DFT results

DFT (PBEsol) predicts that HfMoW2O10 (Cm) has a net magnetization of 0.09 μB/atom. SevenNet-l3i5+D3(BJ) (machine-learned potential) predicts that Pb₂ZrSnO₆ (Pmm2, no. 25) (-1% isotropic strain within the (001) plane) has an average volume per atom of 14.3 Å^3/atom. r2SCAN meta-GGA gives Rb₂SrSn₂S₄ (C2/m, no. 12) an effective mass of electrons of 0.42 m0. PET-OMat-S (machine-learned potential) predicts that In₂Ga₃Al₂As₇ (R3m, no. 160) has a heat of formation of -0.32 eV atom⁻¹. DFT (PBEsol) gives pyrite-type stannic oxide (Pa3̄, no. 205) an effective mass of electrons of 0.13 m0. In experiments on SnO2 (P42/mnm), the electron mass is 0.3 m_e (density-of-states). HISS predicts that ZnCdMnNbO6 (P1) (spins ferromagnetic) has a computed band gap Eg of 3.55 eV. r2SCAN+rVV10 gives Ti4PtS10 (C2/m) (+3% biaxial strain in the (001) plane, other dimensions held) a ⟨dNN⟩ of 2.416 Å, a shortest bond length from Ti to its first coordination sphere of 2.409 Å and a maximum first-shell bond length around titanium of 2.468 Å. HSE06 hybrid DFT predicts that scheelite-type strontium tungstate (-1.5% strain applied along the [110] axis) has a lattice parameter c of 12.06 Å, a mass per unit volume of 6.270 g/cm3, a ⟨dNN⟩ of 1.919 Å, a shortest bond length from O to its first coordination sphere of 1.783 Å, a maximum first-shell bond length around oxygen of 1.786 Å and an average transverse strain of 0.445 %. As measured, unstrained SrWO4 (scheelite, I41/a) has a density of 6.35 g/cm³ (calculated from X-ray cell). As measured, unstrained SrWO4 (tetragonal, I41/a) has a = 5.4, c = 11.9 Å. r2SCAN+D3(BJ) predicts that C₁₀H₆F₆N₂O₂ (P1̄, no. 2) (P = 6 GPa) has an effective mass of electrons of 1.67 m0. r2SCAN meta-GGA predicts that Ni₂PtCu₄Al₃ (P3m1, no. 156) (P = 16 GPa) has a density of states N(E) averaged over approximately EF ± 0.2 eV of 0.344 states/eV per atom. rVV10 gives C₁₄H₁₂N₂S₄ (P1̄, no. 2) an average volume per atom of 11.0 Å^3/atom. DFT-LDA predicts that Cd4GeTe5 (R-3m) (on the lattice of Cd4SnTe5) has a density of states N(E) averaged over approximately EF ± 0.2 eV of 0.346 states/eV per atom. PET-OMat-S (machine-learned potential) gives Co₂PtCu₈ (C2/m, no. 12) a heat of formation of 0.04 eV atom⁻¹. WC predicts that TlNiAlF₆ (P312, no. 149) (+2.4% isotropic strain within the (0001) plane) has a max. atomic spin moment ms of 1.701 μ_B. r2SCAN meta-GGA gives MnFe₆Pt (Pmm2, no. 25) a computed band gap Eg of 0.00 eV. PET-OMat-S (machine-learned potential) gives Fe₂Co₃Pd₄ (C2/m, no. 12) an average volume per atom of 13.3 Å^3/atom. PET-OMAD-S (machine-learned potential) predicts that SrSb₂ (P2₁/m, no. 11) has a heat of formation of -0.71 eV atom⁻¹. r2SCAN meta-GGA gives AlB2-type tantalum diboride (applied [0001]–[112̄0] shear of +2.4%) a ⟨dNN⟩ of 1.994 Å, a shortest bond length from Ta to its first coordination sphere of 2.409 Å and a maximum first-shell bond length around tantalum of 2.460 Å. SevenNet-l3i5 (machine-learned potential) predicts that Pd₂PtCd₂S₈ (C2/m, no. 12) has a heat of formation of -0.27 eV atom⁻¹. r2SCAN meta-GGA predicts that CuTi₄Al₅ (P4/mmm, no. 123) has a density of states N(E) averaged over approximately EF ± 0.2 eV of 0.653 states/eV per atom. MVS gives VCu3 (Pm-3m) (on the lattice of VIr3) a net magnetization of 0.81 μB/atom. MS-PBEl predicts that C12H8Br2AuN4 (P-1) (at 10 GPa) (remark: doubtful: the average over energy may be far from the value at the Fermi level itself, and can even change the other way) has a density of states N(E) averaged over approximately EF ± 0.4 eV of 0.102 states/eV per atom. PET-MAD-S 1.6 (machine-learned potential) predicts that Ag2CdSiS3Te (Cm) has an average volume per atom of 24.1 Å^3/atom. HSE06 hybrid DFT gives Lu₂SnTe (I4̄2d, no. 122) (with the lattice vectors of In₂SnTe) a computed minimum direct band gap of 0.673 eV.